Relaxed structures from a DFT study of the asymmetric 27.8° grain boundary (2 -8 7)/(-10 4 1) (Σ13) in L12 Al3Li

They can include metastable forms and reference structures, such as a clean host or a free molecule. Learned potentials proposed many of the starting structures, and made any amorphous part.

A form of the boundary (261 Al and 87 Li atoms), relaxed in r2SCAN:
348
Lattice="12.0028 0 0.006 4.0009 14.4256 -0.008 0.8516 -3.5161 32.7763" pbc="T T T"
Al 0 0 0
Li 2 7.213 0
Al 2.67 0.93 0.181
Al 4.665 8.142 0.173
Al 5.342 1.852 0.379
Li 7.329 9.072 0.373
Al 8.005 2.772 0.557
Al 10.001 9.994 0.554
Al 10.676 3.691 0.749
Li 12.664 10.916 0.744
Al 1.338 4.617 0.923
Al 15.33 11.838 0.927
Al 4.003 5.546 1.115
Li 6 12.757 1.104
Al 6.671 6.48 1.263
Al 8.675 13.682 1.289
Li 7.336 0.178 1.475
Al 9.338 7.392 1.482
Al 10.002 1.108 1.667
Al 12.011 8.319 1.654
Li 0.672 2.032 1.841
Al 2.67 9.254 1.831
Al 5.342 10.175 2.044
Al 3.338 2.964 2.051
Li 6.006 3.881 2.212
Al 8 11.091 2.221
Al 8.68 4.802 2.394
Al 10.673 12.014 2.407
Li 11.338 5.718 2.618
Al 13.314 12.944 2.621
Al 2.018 6.648 2.752
Al 15.998 13.865 2.762
Li 4.688 7.605 2.932
Al 2.67 0.38 2.962
Al 7.352 8.496 3.134
Al 5.333 1.286 3.164
Al 7.994 2.22 3.333
Li 10.011 9.422 3.291
Al 10.676 3.122 3.538
Al 12.671 10.351 3.544
Al 1.345 4.041 3.7
Li 3.333 11.27 3.673
Al 4.036 5.011 3.902
Al 6.007 12.208 3.888
Al 6.684 5.923 4.013
Li 8.674 13.133 4.001
Al 7.323 -0.354 4.252
Al 9.333 6.841 4.288
Li 9.997 0.589 4.43
Al 11.98 7.764 4.424
Al 12.653 1.462 4.599
Al 14.664 8.69 4.579
Li 3.356 2.441 4.852
Al 5.377 9.646 4.873
Al 5.98 3.301 4.977
Al 7.996 10.523 4.957
Li 8.713 4.225 5.158
Al 10.679 11.447 5.187
Al 11.3 5.133 5.407
Li 13.953 6.027 5.426
Al 13.286 12.393 5.406
Al 15.936 13.263 5.498
Al 2.704 -0.159 5.676
Al 4.743 7.083 5.674
Li 7.314 7.986 6.016
Al 5.277 0.811 6.074
Al 7.983 1.715 6.11
Al 9.988 8.899 6.081
Al 1.347 3.442 6.405
Al 3.357 10.65 6.4
Al 10.715 2.646 6.538
Al 6.694 5.252 6.648
Li 12.671 9.839 6.629
Al 8.658 12.516 6.662
Li 5.932 11.91 6.837
Al 11.153 13.553 7.034
Al 9.938 0.015 7.102
Li 3.871 4.89 7.103
Al 9.198 6.328 7.064
Al 12.007 7.138 7.051
Li 0.641 0.727 7.225
Al 2.673 7.864 7.188
Al 5.529 9.397 7.746
Al 3.617 2.255 7.777
Al 8.535 3.747 7.994
Li 10.486 11.007 8.069
Al 13.368 5.316 8.341
Al 15.311 12.543 8.286
Li 3.546 -0.404 8.465
Al 5.633 6.795 8.463
Al 10.397 8.326 8.704
Al 8.239 1.109 8.763
Al 5.793 3.916 8.903
Al 7.724 11.179 8.904
Li 13.08 2.567 8.983
Al 15.057 9.767 8.961
Li 10.602 5.425 9.125
Al 12.549 12.665 9.127
Al 5.654 1.162 9.409
Li 7.72 8.401 9.366
Al 1.104 -0.355 9.614
Al 3.166 6.902 9.589
Al 10.412 2.664 9.672
Al 12.435 9.924 9.757
Al 3.189 4.136 9.934
Al 7.806 5.646 9.96
Li 5.138 11.324 9.957
Al 9.749 12.876 9.999
Li 10.4 -0.055 10.224
Al 12.453 7.154 10.229
Al 3.073 1.388 10.463
Al 5.09 8.606 10.504
Al 9.702 10.124 10.618
Li 7.726 2.9 10.663
Al 12.438 4.36 10.857
Al 14.439 11.602 10.868
Al 7.124 12.984 11.024
Li 5.159 5.773 11.05
Al 7.711 0.05 11.198
Al 9.759 7.29 11.169
Al 12.384 1.559 11.425
Li 14.404 8.79 11.467
Al 5.114 3.015 11.558
Al 7.099 10.232 11.565
Al 9.76 4.524 11.714
Li 11.737 11.753 11.752
Al 0.427 -1.216 12.039
Al 2.421 5.968 12.01
Li 5.079 0.262 12.118
Al 7.11 7.464 12.085
Al 9.734 1.753 12.293
Al 11.743 8.972 12.299
Li 2.424 3.205 12.506
Al 4.422 10.44 12.54
Al 7.118 4.71 12.66
Al 9.096 11.928 12.673
Al 9.753 -1.004 12.88
Li 11.756 6.198 12.856
Al 2.43 0.449 13.077
Al 4.435 7.647 13.068
Al 7.088 1.924 13.234
Li 9.095 9.138 13.215
Al 11.747 3.411 13.423
Al 13.755 10.638 13.436
Al 4.436 4.871 13.618
Li 6.448 12.092 13.622
Al 7.091 -0.842 13.801
Al 9.105 6.361 13.785
Li 11.757 0.649 14.013
Al 13.754 7.848 13.985
Al 6.437 9.308 14.148
Al 4.432 2.11 14.167
Li 9.099 3.594 14.342
Al 11.096 10.805 14.345
Al 13.763 5.065 14.555
Al 15.764 12.287 14.561
Al 4.435 -0.657 14.728
Li 6.44 6.547 14.713
Al 9.095 0.83 14.906
Al 11.091 8.033 14.907
Al 1.766 2.3 15.1
Li 3.76 9.504 15.097
Al 6.442 3.779 15.265
Al 8.438 10.985 15.264
Al 11.094 5.263 15.467
Li 13.097 12.484 15.466
Al 1.774 -0.473 15.65
Al 3.769 6.735 15.653
Li 6.441 1.008 15.833
Al 8.434 8.213 15.827
Al 11.1 2.492 16.023
Al 13.092 9.701 16.014
Li 3.776 3.959 16.205
Al 5.771 11.168 16.191
Al 8.436 5.443 16.387
Al 10.436 12.656 16.379
Al 11.1 -0.281 16.583
Li 13.096 6.927 16.569
Al 3.78 1.186 16.759
Al 5.772 8.395 16.751
Al 8.438 2.674 16.946
Li 10.431 9.879 16.941
Al 13.103 4.152 17.12
Al 15.097 11.36 17.124
Li 3.775 -1.597 17.307
Al 5.778 5.624 17.306
Al 8.433 -0.098 17.509
Al 10.43 7.107 17.508
Li 13.111 1.383 17.677
Al 15.106 8.587 17.673
Al 5.781 2.853 17.867
Al 7.777 10.057 17.867
Al 12.437 11.544 18.046
Li 10.431 4.34 18.06
Al 1.108 -1.4 18.213
Al 3.108 5.822 18.219
Al 5.776 0.082 18.428
Li 7.773 7.293 18.431
Al 10.435 1.579 18.625
Al 12.439 8.776 18.606
Al 3.117 3.039 18.789
Li 5.114 10.237 18.761
Al 7.767 4.526 18.989
Al 9.781 11.729 18.972
Li 10.424 -1.205 19.152
Al 12.436 6.016 19.155
Al 3.116 0.249 19.337
Al 5.124 7.476 19.35
Al 9.783 8.962 19.539
Li 7.777 1.748 19.559
Al 12.437 3.24 19.705
Al 14.442 10.438 19.697
Li 5.116 4.689 19.917
Al 7.119 11.891 19.893
Al 7.776 -1.042 20.101
Al 9.754 6.177 20.113
Al 12.45 0.447 20.233
Li 14.447 7.682 20.268
Al 5.129 1.914 20.474
Al 7.137 9.134 20.48
Al 9.762 3.423 20.688
Li 11.793 10.625 20.655
Al 16.444 12.103 20.735
Al 14.451 4.919 20.763
Li 5.135 -0.867 21.021
Al 7.112 6.363 21.059
Al 9.773 0.655 21.209
Al 11.758 7.871 21.216
Li 2.468 2.096 21.306
Al 4.488 9.328 21.349
Al 7.112 3.597 21.605
Al 9.16 10.837 21.575
Al 9.748 -2.097 21.749
Li 11.712 5.114 21.723
Al 2.433 -0.715 21.905
Al 4.433 6.527 21.916
Li 9.145 7.987 22.111
Al 7.17 0.763 22.155
Al 11.781 2.281 22.269
Al 13.798 9.499 22.31
Al 4.419 3.733 22.545
Li 6.472 10.942 22.549
Al 7.123 -1.989 22.775
Li 11.733 -0.437 22.816
Al 9.066 5.241 22.814
Al 13.683 6.751 22.84
Al 4.437 0.963 23.016
Al 6.46 8.222 23.101
Al 13.706 3.985 23.185
Al 15.768 11.241 23.159
Li 9.151 2.485 23.407
Al 11.218 9.725 23.365
Al 4.323 -1.778 23.646
Li 6.269 5.462 23.648
Al 1.814 1.12 23.813
Li 3.791 8.32 23.79
Al 9.148 -0.292 23.87
Al 11.079 6.971 23.87
Al 8.632 9.777 24.01
Al 6.475 2.561 24.069
Al 11.239 4.091 24.31
Li 13.326 11.291 24.308
Al 3.504 5.57 24.432
Al 1.56 -1.656 24.488
Li 6.386 -0.12 24.705
Al 8.337 7.14 24.78
Al 11.343 1.49 25.028
Al 13.254 8.631 24.997
Li 16.231 10.16 25.548
Al 14.199 3.023 25.585
Al 5.718 -2.666 25.739
Al 4.864 3.749 25.723
Al 7.674 4.559 25.709
Li 13 5.997 25.671
Al 6.934 10.872 25.671
Li 10.94 -1.024 25.936
Al 8.214 -1.629 26.111
Li 4.2 1.048 26.144
Al 10.178 5.634 26.125
Al 6.156 8.24 26.235
Al 13.515 0.237 26.373
Al 15.525 7.445 26.368
Al 6.884 1.988 26.693
Al 8.889 9.172 26.663
Al 11.595 10.076 26.699
Li 9.558 2.901 26.758
Al 12.129 3.804 27.099
Al 14.167 11.046 27.097
Al 0.935 -2.376 27.275
Li 2.919 4.86 27.347
Al 3.586 -1.506 27.368
Al 5.572 5.754 27.367
Al 6.192 -0.56 27.586
Li 8.159 6.662 27.615
Al 8.876 0.364 27.817
Al 10.892 7.585 27.796
Al 11.495 1.241 27.901
Li 13.515 8.446 27.922
Al 2.207 2.197 28.195
Al 4.219 9.425 28.175
Al 4.892 3.122 28.35
Li 6.875 10.298 28.344
Al 7.539 4.046 28.486
Al 9.549 11.241 28.521
Li 8.198 -2.246 28.772
Al 10.188 4.964 28.761
Al 10.865 -1.321 28.886
Al 12.835 5.876 28.872
Li 1.535 -0.383 29.094
Al 3.524 6.845 29.068
Al 4.201 0.536 29.229
Al 6.196 7.764 29.235
Al 8.878 8.667 29.441
Li 6.861 1.465 29.483
Al 9.52 2.391 29.639
Al 11.538 9.6 29.61
Li 12.184 3.282 29.841
Al 14.202 10.507 29.812
Al 0.874 -2.978 30.011
Al 2.851 4.239 30.015
Al 3.557 -2.058 30.152
Li 5.534 5.169 30.156
Al 6.198 -1.127 30.366
Al 8.191 6.085 30.38
Al 8.871 -0.204 30.553
Li 10.865 7.006 30.562
Al 11.53 0.712 30.729
Al 13.533 7.922 30.723
Al 2.198 1.633 30.937
Li 4.196 8.854 30.926
Al 4.861 2.567 31.119
Al 6.87 9.779 31.106
Al 7.534 3.495 31.291
Li 9.536 10.708 31.299
Al 8.197 -2.795 31.484
Al 10.2 4.407 31.511
Li 10.872 -1.87 31.669
Al 12.868 5.341 31.659
Al 1.541 -0.951 31.847
Al 3.531 6.269 31.845
Li 4.208 -0.029 32.029
Al 6.195 7.196 32.025
Al 6.871 0.893 32.219
Al 8.866 8.115 32.216
Li 9.543 1.815 32.4
Al 11.529 9.035 32.394
Al 12.207 2.745 32.6
Al 14.201 9.957 32.592

A form of the boundary (267 Al and 89 Li atoms), relaxed in r2SCAN:
356
Lattice="12.0028 0 0.0077 4.0009 14.4256 0.0037 -0.3256 0.2607 33.5735" pbc="T T T"
Li 0 0 0
Al 2 7.213 0
Al 2.667 0.925 0.186
Al 4.667 8.138 0.188
Li 5.339 1.843 0.362
Al 7.331 9.059 0.357
Al 10.004 9.989 0.547
Al 8.007 2.777 0.565
Li 10.679 3.708 0.743
Al 12.668 10.91 0.738
Al 1.344 4.632 0.93
Al 3.324 11.838 0.918
Li 4.005 5.555 1.12
Al 5.992 12.761 1.11
Al 6.667 6.477 1.297
Al 8.664 13.689 1.276
Al 7.342 0.186 1.492
Li 9.34 7.395 1.488
Al 10.011 1.116 1.645
Al 12.011 8.317 1.652
Li 2.67 9.242 1.848
Al 0.679 2.038 1.851
Al 3.349 2.96 2.033
Al 5.33 10.173 2.031
Al 6.01 3.891 2.212
Li 7.997 11.103 2.18
Al 8.684 4.813 2.422
Al 10.668 12.029 2.406
Al 11.344 5.726 2.599
Li 13.331 12.948 2.582
Al 2.016 6.653 2.785
Al 4.001 13.868 2.761
Li 2.664 0.361 2.977
Al 4.662 7.579 2.981
Al 5.353 1.29 3.123
Al 7.336 8.503 3.118
Li 8.029 2.245 3.323
Al 9.996 9.438 3.326
Al 10.701 3.136 3.514
Al 12.663 10.342 3.513
Li 1.36 4.065 3.689
Al 3.31 11.284 3.706
Al 4.016 4.972 3.918
Al 5.983 12.195 3.886
Li 6.683 5.898 4.044
Al 8.66 13.12 4.045
Al 9.363 6.867 4.277
Al 11.368 14.075 4.277
Al 10.015 0.557 4.397
Li 12.035 7.758 4.363
Al 2.655 8.712 4.647
Al 0.669 1.478 4.662
Al 3.319 2.401 4.81
Li 5.298 9.644 4.786
Al 7.971 10.536 4.898
Al 6.009 3.321 4.971
Li 10.659 11.51 5.163
Al 8.728 4.292 5.256
Al 11.351 5.158 5.336
Al 13.276 12.37 5.365
Li 4.017 13.285 5.522
Al 2.056 6.084 5.591
Al 4.651 7.022 5.74
Li 5.301 0.654 5.804
Al 6.617 14.184 5.766
Al 7.272 7.883 5.852
Al 10.054 8.958 6.046
Al 8.099 1.732 6.066
Al 12.64 9.833 6.335
Li 10.672 2.616 6.392
Al 1.342 3.544 6.49
Al 3.297 10.787 6.508
Al 6.724 5.287 6.791
Al 5.986 11.675 6.843
Al 8.579 12.506 6.761
Li 4.039 4.466 6.998
Al 12.019 7.153 7.015
Al 14.042 14.303 7.036
Li 9.307 6.577 7.21
Al 3.358 1.732 7.435
Li 2.511 8.239 7.431
Al 0.547 0.973 7.467
Al 5.272 9.034 7.477
Al 6.017 2.486 7.584
Al 7.951 9.825 7.564
Li 11.262 14.021 7.557
Al 8.936 4.073 8.132
Li 10.989 11.367 8.1
Al 1.881 5.683 8.439
Al 3.927 12.84 8.386
Al 6.731 7.195 8.683
Al 8.786 14.37 8.743
Li 11.047 8.747 8.832
Al 9.063 1.481 8.854
Al 1.811 2.996 9.1
Al 3.675 10.215 9.168
Al 6.463 4.413 9.344
Al 11.15 5.866 9.261
Li 8.503 11.661 9.399
Al 13.224 13.07 9.367
Al 3.942 7.337 9.518
Li 6.016 14.491 9.51
Li 11.134 3.086 9.763
Al 8.544 8.837 9.945
Al 13.086 10.336 9.867
Al 6.584 1.577 9.982
Al 3.836 4.602 10.141
Al 5.803 11.768 10.114
Li 8.547 6.035 10.339
Al 11.234 0.336 10.356
Al 13.191 7.581 10.401
Al 10.623 13.245 10.371
Al 3.862 1.834 10.621
Li 5.821 9.043 10.64
Al 8.509 3.298 10.895
Al 10.528 10.509 10.918
Al 13.118 4.814 11.023
Li 15.142 12.01 11.083
Al 5.829 6.275 11.241
Al 7.858 13.469 11.264
Al 10.555 7.679 11.388
Li 8.583 0.479 11.467
Al 1.176 1.978 11.562
Al 3.122 9.172 11.598
Al 7.802 10.672 11.839
Li 5.82 3.465 11.863
Al 10.516 4.933 11.944
Al 12.549 12.141 12.011
Al 5.176 13.635 12.123
Li 3.16 6.441 12.164
Al 5.841 0.654 12.404
Al 7.84 7.903 12.403
Al 10.533 2.158 12.481
Li 12.511 9.379 12.541
Al 3.155 3.654 12.698
Al 5.148 10.865 12.712
Al 7.837 5.132 12.925
Li 9.844 12.325 12.93
Al 12.514 6.622 13.067
Al 14.543 13.833 13.074
Li 3.17 0.883 13.251
Al 5.175 8.103 13.28
Al 7.851 2.342 13.466
Al 9.85 9.562 13.463
Li 12.51 3.826 13.619
Al 14.516 11.04 13.662
Al 5.171 5.324 13.827
Al 7.162 12.522 13.835
Li 9.86 6.787 13.994
Al 11.857 13.993 14.033
Al 0.521 1.051 14.186
Al 2.509 8.27 14.208
Al 5.167 2.535 14.385
Li 7.174 9.755 14.411
Al 9.852 4.006 14.54
Al 11.855 11.227 14.586
Al 2.507 5.494 14.739
Li 4.515 12.71 14.754
Al 7.175 6.976 14.952
Al 9.178 14.179 14.954
Li 9.858 1.24 15.114
Al 11.847 8.458 15.127
Al 2.503 2.718 15.303
Al 4.513 9.94 15.313
Li 7.174 4.197 15.494
Al 9.185 11.405 15.502
Al 11.847 5.679 15.657
Al 13.859 12.893 15.681
Li 4.51 7.168 15.868
Al 6.508 14.374 15.867
Al 7.183 1.429 16.054
Al 9.186 8.635 16.052
Al 11.846 2.904 16.219
Li 13.86 10.118 16.246
Al 4.503 4.391 16.407
Al 6.515 11.6 16.427
Al 9.185 5.859 16.585
Li 11.191 13.074 16.61
Al -0.152 0.132 16.787
Al 1.848 7.344 16.787
Li 4.508 1.615 16.964
Al 6.515 8.829 16.988
Al 9.185 3.089 17.146
Al 11.197 10.298 17.166
Li 1.839 4.571 17.328
Al 3.854 11.785 17.355
Al 6.513 6.053 17.522
Al 8.516 13.26 17.519
Al 9.192 0.315 17.707
Li 11.19 7.521 17.706
Al 1.841 1.796 17.893
Al 3.852 9.01 17.917
Al 6.515 3.284 18.072
Li 8.525 10.492 18.08
Al 11.187 4.749 18.26
Al 13.197 11.97 18.27
Al 3.853 6.231 18.446
Li 5.841 13.449 18.46
Al 6.522 0.51 18.619
Al 8.524 7.712 18.622
Li 11.184 1.979 18.819
Al 13.193 9.195 18.835
Al 3.845 3.461 18.987
Al 5.848 10.683 19.034
Li 8.525 4.934 19.163
Al 10.532 12.153 19.189
Al 13.191 6.418 19.365
Al 15.178 13.637 19.387
Al 3.843 0.696 19.54
Li 5.84 7.902 19.58
Al 8.538 2.167 19.738
Al 10.528 9.365 19.747
Al 1.183 3.648 19.912
Li 3.19 10.863 19.955
Al 5.85 5.127 20.111
Al 7.848 12.346 20.107
Al 10.525 6.585 20.294
Li 12.529 13.806 20.323
Al 1.157 0.855 20.5
Al 3.186 8.067 20.506
Li 5.855 2.364 20.643
Al 7.863 9.557 20.649
Al 10.551 3.824 20.861
Al 12.545 11.035 20.876
Li 3.189 5.31 21.033
Al 5.167 12.531 21.093
Al 7.86 6.785 21.171
Al 9.859 14.035 21.169
Li 12.54 8.248 21.409
Al 10.523 1.054 21.45
Al 3.15 2.548 21.563
Al 5.184 9.756 21.63
Al 7.898 4.017 21.735
Li 9.879 11.224 21.711
Al 12.578 5.517 21.976
Al 14.524 12.711 22.012
Li 7.117 14.21 22.107
Al 5.145 7.01 22.185
Al 7.841 1.219 22.31
Al 9.871 8.414 22.333
Li 0.557 2.679 22.491
Al 2.581 9.875 22.551
Al 5.172 4.18 22.656
Al 7.19 11.391 22.679
Li 9.879 5.646 22.933
Al 11.837 12.855 22.952
Al 5.077 1.444 23.203
Al 2.508 7.108 23.173
Li 7.153 8.654 23.235
Al 4.466 14.353 23.217
Al 11.864 10.087 23.433
Al 9.896 2.921 23.46
Al 7.156 5.852 23.629
Al 9.116 13.112 23.592
Al 2.614 4.353 23.707
Li 4.565 11.603 23.81
Li 9.684 0.198 24.063
Al 11.758 7.352 24.056
Al 2.476 1.619 24.206
Li 7.197 3.028 24.174
Al 9.236 10.276 24.23
Al 4.55 8.823 24.313
Al 12.025 4.474 24.405
Al 13.889 11.693 24.474
Li 4.653 5.942 24.741
Al 6.637 13.208 24.72
Al 6.914 0.319 24.83
Al 8.969 7.494 24.891
Al 13.818 9.005 25.134
Al 11.773 1.848 25.188
Al 6.763 10.616 25.441
Li 4.711 3.321 25.474
Li 4.438 0.667 26.017
Al 7.748 4.864 26.01
Al 9.683 12.203 25.99
Al 10.428 5.655 26.097
Li 13.189 6.45 26.143
Al 12.342 12.957 26.138
Al 15.153 13.716 26.107
Li 6.393 8.111 26.363
Al 1.658 0.386 26.538
Al 3.68 7.536 26.558
Li 11.661 10.223 26.575
Al 9.714 3.014 26.73
Al 7.121 2.183 26.813
Al 8.976 9.402 26.782
Al 12.402 3.902 27.066
Al 14.358 11.145 27.084
Al 3.06 4.855 27.238
Li 5.027 12.073 27.181
Al 5.645 5.73 27.527
Al 7.601 12.957 27.507
Al 8.428 6.806 27.722
Al 9.083 0.505 27.808
Al 11.048 7.666 27.833
Li 10.399 14.035 27.769
Al 13.644 8.604 27.983
Li 11.683 1.403 28.052
Al 2.423 2.319 28.208
Al 4.349 9.531 28.238
Al 6.971 10.397 28.317
Li 5.041 3.179 28.41
Al 9.691 11.367 28.603
Al 7.728 4.153 28.675
Li 10.402 5.045 28.788
Al 12.38 12.288 28.764
Al 13.045 5.977 28.927
Al 15.031 13.21 28.912
Li 3.665 6.931 29.21
Al 5.684 14.131 29.177
Al 4.331 0.613 29.296
Al 6.337 7.822 29.297
Al 7.04 1.569 29.529
Li 9.016 8.791 29.53
Al 9.717 2.494 29.688
Al 11.683 9.717 29.656
Al 12.389 3.405 29.868
Li 14.34 10.624 29.885
Al 3.037 4.346 30.06
Al 4.998 11.553 30.06
Al 5.703 5.251 30.248
Li 7.67 12.444 30.251
Al 8.364 6.186 30.456
Al 10.347 13.399 30.45
Al 11.038 7.11 30.592
Li 13.036 14.328 30.596
Al 11.698 0.821 30.812
Al 13.684 8.036 30.789
Li 2.369 1.741 30.991
Al 4.355 8.963 30.975
Al 5.032 2.66 31.168
Al 7.015 9.875 31.151
Li 7.703 3.586 31.394
Al 9.689 10.798 31.361
Al 10.37 4.516 31.543
Al 12.35 11.729 31.541
Li 13.03 5.447 31.726
Al 15.021 12.651 31.723
Al 3.689 6.372 31.921
Al 5.689 13.573 31.929
Li 6.36 7.294 32.086
Al 8.358 14.503 32.081
Al 7.036 0.999 32.297
Al 9.033 8.212 32.277
Al 9.708 1.928 32.464
Li 11.695 9.134 32.454
Al 14.356 10.057 32.644
Al 12.375 2.85 32.656
Al 3.032 3.779 32.835
Li 5.021 10.981 32.831
Al 5.696 4.7 33.026
Al 7.692 11.912 33.009
Al 8.369 5.63 33.217
Li 10.361 12.846 33.211
Al 11.033 6.551 33.385
Al 13.033 13.764 33.388
